formula & space group & functional & density [g/cm^3] & E$_{hull}$ (compound itself excluded from the hull) [meV atom⁻¹] & E$_{coh}$ [eV per atom] & N(E$_F$) [per eV per atom] \\
\hline
Pt$_2$As & P$\bar{6}$2m & r²SCAN & 15.86 & 238 & 4.81 & 0.78 \\